First-principles data

Q: What does LC-ωPBE-D3(BJ)/SMD//B3LYP-D4 give for the wet-etch step in which HF and H3O⁺ in water jointly break the Si-N bond of the SiCN cluster model Si(NH2)3-N(CH3)SiH3 (associative mechanism, 3 additional explicit waters, preformed etchant complex at 1 mol/L) (remark: this method missed its lab check)?
A: The Gibbs energy of the third intermediate relative to the separated reactants (adduct, 25 °C) is -156.2 kJ/mol, the Gibbs energy of the fourth intermediate relative to the separated reactants (adduct, 25 °C) is -127.5 kJ/mol, the Gibbs energy of the fifth transition state relative to the separated reactants (H transfer, 25 °C) is -124.5 kJ/mol, the Gibbs energy of the fifth intermediate relative to the separated reactants (adduct, 25 °C) is -132.6 kJ/mol, the Gibbs energy of the sixth transition state relative to the separated reactants (Si-N breaks, 25 °C) is -110.7 kJ/mol and the Gibbs energy of the product complex relative to the separated reactants (25 °C) is -207.4 kJ/mol.